hexagonal barium aluminum borate difluoride (space group P6̄2c), Eu incorporated on the Ba sublattice (Eu_Ba), at the defect's most favorable μ limit; r2SCAN with HSE06 band edges (remark: further charges may be stable); defect formation energy ΔHD,q (q = +1, EF = EV): -2.21 eV; defect formation energy ΔHD,q (q = 0, EF = EV): 0.50 eV
spinel ZnIn2O4 (space group Fd-3m), Al on Zn's site, in the growth that favours it most; r2SCAN with HSE06 band edges (remark: further charges may be stable); defect formation energy ΔHD,q (q = 0, EF = EV): 0.64 eV
La2ZnPtO6 (space group P21/c), Al on Zn's site, in the growth that favours it most; r2SCAN with HSE06 band edges; defect formation energy ΔHD,q (q = +1, EF = EV): -0.70 eV
Mg4ZrN4 (space group P-1), Nb on Zr's site, in the growth that favours it most; r2SCAN with HSE06 band edges (remark: further charges may be stable; Its formation energy is below zero at every Fermi level, so either the crystal takes up this defect in bulk, or a competing phase that would limit it isn't listed); defect formation energy ΔHD,q (q = +1, EF = EV): -2.63 eV; defect formation energy ΔHD,q (q = 0, EF = EV): -0.25 eV